{"formula": "AlMe3 adsorbed on GaN(10-10), with one OH on each top Ga and one H on each top N", "case": "coverage 1.01 × 10¹⁴ cm⁻², molecular state", "xc": "RPBE-D3//r2SCAN+rVV10", "remark": "not checked against measurements; counts from the monomer, though the vapour can be largely dimers", "Ead (negative values indicate attraction to the surface) [eV]": -1.22}
{"formula": "diffusion of the interstitial C along the Σ5 (210)[001] symmetric tilt grain boundary in L12 Al3Sc", "xc": "RPBE", "remark": "not checked against measurements", "energy of the defect at the boundary minus that of the same defect in bulk Al3Sc [eV]": -0.35}
{"formula": "two-atom system of uncharged Se and Re in free space", "case": "ΔE = E_pair − ΣE_atom, lowest electronic state identified", "xc": "scalar-relativistic MP2", "remark": "not checked against measurements; lacks spin-orbit coupling, which matters here", "interaction energy at a separation of 1.6 Å [eV]": 9.600, "interaction energy at a separation of 1.8 Å [eV]": 1.115, "interaction energy at a separation of 2 Å [eV]": -1.941, "interaction energy at a separation of 2.2 Å [eV]": -2.840}
{"formula": "an extra F atom in amorphous Ta36Si14N50", "case": "mean over cells, without zero-point energy", "xc": "r2SCAN", "remark": "not checked against measurements; a cell of the glass isn't fully settled; a learned potential made the glass", "dissolution energy per atom from gaseous F2 at the most stable site [eV]": -4.09}
{"formula": "zinc-blende GaAs", "case": "vanadium at the Ga position, neutral charge state, spin magnetic moment 2 μB", "xc": "HSE06", "remark": "from a small supercell, whose images affect the defect strongly", "nearest-neighbor V–As distance (4 As atoms) [angstrom]": 2.47, "k_stretch(V–As) for the 4 nearest As atoms [eV/Å²]": 7.1}
{"formula": "bare a-InGaZnO4", "case": "surface O atom (bonded to Ga, Zn and In, and to Mg of the adsorbate; 2.0 Å below the adsorbate-free surface's top heavy atom) beside reacted MgCp2 (split into C5H5Mg (on O and Zn) and C5H5 (on In)), surface coverage 0.86 nm⁻²", "xc": "r2SCAN on r2SCAN+rVV10 geometries", "remark": "one small patch, and a learned potential made the glass; other products may be lower", "Q_Bader of O (ground state) [e]": -1.36, "Bader charge of O with the core hole (hole charge included) [e]": -0.84}
{"formula": "ZnCl2 adsorption on clean Ia-3 In2O3(111)", "case": "coverage 0.56 × 10¹⁴ cm⁻², molecular state", "xc": "RPBE-D3//r2SCAN+rVV10", "remark": "not checked against measurements", "Ead (negative values indicate attraction to the surface) [eV]": -1.89}
{"formula": "*CCHO + *O → *CCO + *OH on Ru(10-15)", "xc": "optB88-vdW//rev-vdW-DF2", "remark": "the same calculation in rev-vdW-DF2 missed its lab check", "ETS − EIS, with the reactants adsorbed separately as the initial state [eV]": 2.21}
{"formula": "Ir", "sg": "Fm-3m", "xc": "r2SCAN", "remark": "not checked against measurements", "ballistic conductance per cross-sectional area of the bulk crystal for [100] transport at 300 K [×10¹⁵ S/m²]": 2.02}
{"formula": "monoclinic (P21/c) HfO2 with Y on 12.5% of the cation sites and compensating vacancies on 3.12% of the O sites", "case": "stress-free, one quasi-random Hf28Y4O62 cell", "xc": "PBEsol", "mean static dielectric constant at fixed strain": 18.0, "lowest principal static dielectric constant at constant strain": 15.5, "intermediate principal clamped static permittivity ε^S": 18.3, "greatest principal value of the static relative permittivity tensor at zero strain change": 20.0}
{"formula": "bond scission of adsorbed CH3CO that gives CH2CO* and H* on molybdenum (110)", "xc": "RPBE//rev-vdW-DF2", "remark": "not checked against measurements", "ΔEr (each adsorbed species calculated separately) [eV]": -0.11}
{"formula": "gas-phase negative ion formation via e⁻ + GaOBr → GaO + Br⁻", "xc": "CCSD(T)//ωB97X-D3(BJ)", "remark": "not checked against measurements", "0 K thermochemical limit for the reaction [eV]": -0.07}
{"formula": "gas-phase DEA reaction AsFCl + e⁻ → AsF⁻ + Cl", "xc": "CCSD(T)//ωB97X-D3(BJ)", "remark": "not checked against measurements", "0 K thermochemical limit for the reaction [eV]": 2.23}
{"formula": "(2×1)-reconstructed silicon (100) surface with one bromine atom bonded to each dimer atom", "case": "one impact of a neutral 5 eV H atom, incident along the normal, aimed at a point 0.1 Å from the highest Si atom, on a line that passes 0.77 Å from Br 2.1 Å above the top and 0.10 Å from Si at the top, slab at 0 K, at the moment of the greatest force on the projectile", "xc": "r2SCAN molecular dynamics", "remark": "the total energy wasn't well conserved; one trajectory, not a mean", "projectile KE [eV]": 0.79}
{"formula": "an isolated pair of neutral Cr and Ag atoms", "case": "lowest electronic state found, classical scattering by the repulsive part of the potential, Cr striking Ag at rest, by laboratory energy", "xc": "scalar-relativistic r2SCAN", "remark": "not checked against measurements", "cross-section for nuclear stopping at an energy of 148 eV [eV Å²]": 266, "cross-section for nuclear stopping at an energy of 445 eV [eV Å²]": 489, "cross-section for nuclear stopping at an energy of 1482 eV [eV Å²]": 902, "cross-section for nuclear stopping at an energy of 4446 eV [eV Å²]": 1430}
{"formula": "a-Al2O3 (7.2 OH/nm²)", "case": "surface O atom (bonded to H and 2 Al; donating an H bond to O; 2.5 Å below the adsorbate-free surface's top heavy atom) beside reacted MeSO3H (split into CH3O3S (on Al) and H (on O)), surface coverage 0.90 nm⁻²", "xc": "r2SCAN ΔSCF on r2SCAN+rVV10 geometries", "remark": "its lab check passed, but had no case like this; one small patch, and a learned potential made the glass; the surface is metastable, as it has a lower form; other products may be lower", "binding energy Eb of the oxygen 1s level with respect to the vacuum level of the surface without adsorbates (calibrated to one measured line) [eV]": 538.11, "ΔBE(O 1s) vs. the substrate peak [eV]": 2.08, "initial-state contribution to the substrate-referenced oxygen 1s binding-energy shift [eV]": 1.52, "final-state contribution to the O 1s core-level shift relative to the substrate peak [eV]": 0.56}
{"formula": "GaN with SiO2 films on its polar faces", "case": "Ga atom (bonded to 1 H at 1.78 Å and 4 N at 1.98 to 2.02 Å; bonded to the added H; 4.0 Å into the GaN from the interface at the N face (000-1) of GaN) at interstitial H (charge -1; 4.6 Å into the GaN from the interface at the N face (000-1) of GaN) in a stack", "xc": "HSE06 ΔSCF", "remark": "atoms' shifts narrowly missed their lab check; one small model of the interface", "Ga 2p core-level shift relative to the same atom in the defect-free structure [eV]": -0.74}
{"formula": "orthorhombic-phase (100) Hf0.5Zr0.5O2 on top of a-Al2O3", "case": "model's only O atom bonded to three Al and one Hf in the amorphous Al2O3 in a stack", "xc": "PBEsol on HSE06 geometries", "remark": "atoms' shifts narrowly missed their lab check; one small model of the interface; the alloy is an ordered stand-in; includes this model's interface dipole", "initial-state O 1s binding-energy shift (relative to the mean line inside the orthorhombic Hf0.5Zr0.5O2) [eV]": 0.14}
{"formula": "an isolated pair of neutral B and Kr atoms", "case": "lowest electronic state found", "xc": "scalar-relativistic r2SCAN", "energy of the second-lowest electron configuration found relative to the lowest at r = 1.6 Å [eV]": 0.46, "energy of the second-lowest electron configuration found relative to the lowest at r = 1.8 Å [eV]": 0.87, "energy of the second-lowest electron configuration found relative to the lowest at r = 2.6 Å [eV]": 0.76, "energy of the second-lowest electron configuration found relative to the lowest at r = 2.8 Å [eV]": 0.48, "energy of the second-lowest electron configuration found relative to the lowest at r = 3 Å [eV]": 0.29}
{"formula": "gaseous AlH(OMe)", "case": "name: hydrido(methoxo)aluminium", "xc": "B2GP-PLYP-D3(BJ)//ωB97X-D3(BJ)", "remark": "not checked against measurements", "vertical IE [eV]": 7.68, "AIE [eV]": 6.77, "EA_v [eV]": 0.66, "electron affinity E(optimized neutral) − E(optimized anion) [eV]": 1.01, "anion vertical detachment energy [eV]": 1.36}
{"formula": "breaking of the In-N bond in a cluster model of InN, In(OH)2(H2O)-NH2, on reaction with HF in the aqueous phase", "case": "3 added explicit waters, c(etchant) = 1 mol/L, via initial addition of the new group to the metal", "xc": "LC-ωPBE-D3(BJ)/SMD//B3LYP-D4", "remark": "this method missed its lab check; the metal has fewer neighbors than in many solids, so may react far more easily than its film; the metal may hold too few waters; ωB97M-V's barriers on metals are below measured ones", "overall free-energy barrier ΔG‡ (25 °C, largest climb from the reactants or any earlier minimum) [kJ mol⁻¹]": 50.8, "common logarithm of the transition-state theory (TST) rate per bond per second in 1 molar etchant at 25 °C": 3.9}
{"formula": "gaseous Ni(CO)2(SMe2)", "case": "name: dicarbonyl(dimethyl sulfide)nickel", "xc": "ωB97M-V//ωB97X-D3(BJ)", "remark": "not checked against measurements; the double hybrid and the other functionals disagree; more diffuse functions might bind the anion more", "electron affinity E(optimized neutral) − E(optimized anion) [eV]": 0.06, "anion vertical detachment energy [eV]": 0.19}
{"formula": "ZrI adsorbed on Si-terminated ZrSi2(021) (axes c < a < b)", "xc": "RPBE//rev-vdW-DF2", "remark": "the same calculation in rev-vdW-DF2 missed its lab check", "formation energy w.r.t. Zr(s) + HI(g) + H2(g) [eV]": -2.50}
{"formula": "Hf0.5Zr0.5O2 in the antipolar orthorhombic Pbca structure with a non-compensated O vacancy content of 1.56% (per O site)", "case": "Hf16Zr16O63 SQS supercell, one configuration, matched to the polar phase's (001) plane at -2% biaxial strain, own lowest-energy orientation", "xc": "r2SCAN", "remark": "not checked against measurements", "smallest of the three pseudocubic lattice parameters [angstrom]": 4.951, "bpc (apc ≤ bpc ≤ cpc) [angstrom]": 5.158, "max(apc, bpc, cpc) [angstrom]": 5.253}
{"formula": "the aqueous oxidation of the Si-H bond of Si(SiH3)(NH2)(OH)-H (a cluster model of silicon with nitrogen) by peracetic acid", "case": "3 further explicit waters, etchant at 1 mol/L, multistep oxidation", "xc": "ωB97M-V/SMD//B3LYP-D4", "remark": "this method missed its lab check; probably overstates the barrier, as another protonated group would leave first", "gas-phase ΔEel part of the activation Gibbs energy at 25 °C [kJ mol⁻¹]": 92.8, "contribution of implicit solvation to the free energy of activation at 25 °C [kJ mol⁻¹]": -31.9, "ZPE correction to the activation free energy at 25 °C [kJ mol⁻¹]": -5.4, "ΔH_therm contribution to ΔG‡(25 °C) [kJ mol⁻¹]": -1.7, "−TΔS contribution to ΔG‡ at 25 °C [kJ mol⁻¹]": 2.5}
{"formula": "gaseous [BaI2]2", "xc": "PBE0-D3(BJ)", "shortest Ba-I bond length (center to ligand) [angstrom]": 3.136, "longest Ba-I bond length, centre to ligand [angstrom]": 3.458, "intrinsic atomic orbital charge on the central Ba [e]": 1.73, "Bader partial charge on the Ba centre [e]": 1.53, "M–M distance, where M is the central atom [angstrom]": 4.172}
{"formula": "gas-phase Br-loss channel [WOBr]⁺ → [WO]⁺ + Br", "xc": "ωB97M-V//ωB97X-D3(BJ)", "remark": "not checked against measurements", "dissociation energy at 0 K [eV]": 3.36}
{"formula": "aqueous Si-N acid hydrolysis of Si(NH2)3-NHSiF3 (SiN cluster model) with H3O⁺", "case": "3 additional explicit water molecules, 1 M etchant, associative mechanism", "xc": "B3LYP-D4/C-PCM", "remark": "this method missed its lab check; probably overstates the barrier, as another protonated group would leave first; ωB97M-V's Si-N barriers are far below those from measured etch rates", "free energy difference at 25 °C between the two points that fix the ωB97M-V barrier (upper minus lower) [kJ mol⁻¹]": 100.1}
{"formula": "the gas-phase reaction Zr(NMe2)3(NiPr2) → Zr(NMe2)3 + NiPr2", "xc": "a collision-limit estimate on ωB97M(2)//PBE0-D3(BJ)", "remark": "not checked against measurements", "log10 of an upper bound on the high-pressure rate constant in s⁻¹ at 200 °C": -21.1, "log10 of an upper bound on the high-pressure rate constant in s⁻¹ at 300 °C": -13.8, "log10 of an upper bound on the high-pressure rate constant in s⁻¹ at 400 °C": -8.8}
{"formula": "SiH3Br(ads) → SiH3(ads) + Br(ads) on Si-terminated tetragonal WSi2(112)", "xc": "RPBE//rev-vdW-DF2", "remark": "the reactant is unbound in this method, so this means little", "intrinsic activation energy of the surface step, from the adsorbed reactant [eV]": 0.32}
{"formula": "Ni(CH2CHCH)* → Ni* + CH2CHCH* on the Ni(111) surface", "xc": "r2SCAN+rVV10//rev-vdW-DF2", "remark": "this method puts whole depositions too far uphill", "ΔEr (each adsorbed species calculated separately) [eV]": 0.14}
{"formula": "process e⁻ + AgCl(PH3) → AgCl⁻ + PH3 (DEA, gas phase)", "xc": "ωB97M-V//ωB97X-D3(BJ)", "remark": "not checked against measurements", "0 K thermochemical limit for the reaction [eV]": -0.19}